crystal & case & method & remark & zinc-67 quadrupolar coupling C_Q [MHz] & EFG asymmetry parameter η \\
\hline
Ga-Zn-O in the amorphous phase (Ga:Zn at. ratio 1:2) & Zn atom (bonded to 3 O; to 4 O without the defect; 2.41 Å from the defect) at an O vacancy (charge +2; the missing O was bonded to 1 Ga and 2 Zn; nearest metals Zn at 2.4 Å, Ga at 2.4 Å, Zn at 3.0 Å, Zn at 3.2 Å and Zn at 3.5 Å) & r2SCAN & such values missed their lab check; a learned potential made the glass & 57.4 & 0.26 \\